Computed values

1. the reaction Al(CH3CH(CH2)CH3)2(Cp)* → Al(CH3CH(CH2)CH3)2* + (Cp)* on Al-terminated Al3Ta(110): rev-vdW-DF2 (remark: this method missed its lab check; the barrier may be too low, as DFT didn't follow the whole path) forward barrier Ea,fwd, referenced to the adsorbed reactant 0.14 eV, ETS relative to the gas-phase reactant -0.96 eV
2. wurtzite ZnO containing 25 at.% calcium relative to total cations, (0001) film, -1% biaxial strain, one Zn36Ca12O48 SQS, single-domain: r²SCAN+rVV10 (remark: not checked against measurements) stress-form piezoelectric constant (e33) 1.68 C/m², stress-form piezoelectric constant (e31) -0.68 C/m², stress-form piezoelectric constant (e15) -0.51 C/m², substrate-clamped piezoelectric coefficient (e31,f) -1.88 C/m²
3. wurtzite Al0.67Sc0.33N containing 16.7 at.% gallium relative to total cations, (0001) film, +2% biaxial strain, one Al24Sc16Ga8N48 SQS, single-domain: LDA (remark: not checked against measurements) elastic constant C11 291 GPa, elastic constant C12 147 GPa, elastic constant C13 133 GPa, elastic constant C33 157 GPa, elastic constant C44 109 GPa
4. nitrogen-on-oxygen substitutional defect in amorphous indium-gallium-zinc oxide (In:Ga:Zn molar ratio of 1:1:4): HISS (remark: a learned potential made the glass; not checked against measurements, and a related check on crystals missed; the sites that gave a value needn't be typical) standard deviation over sites of the reaction energy for filling the O vacancy from ½N2 (charge 0 when empty, -1 when filled, Fermi level at the CBM) 0.66 eV, standard deviation over sites of the reaction energy for filling the O vacancy from ½N2 (charge +2 when empty, -1 when filled, Fermi level at the CBM) 0.54 eV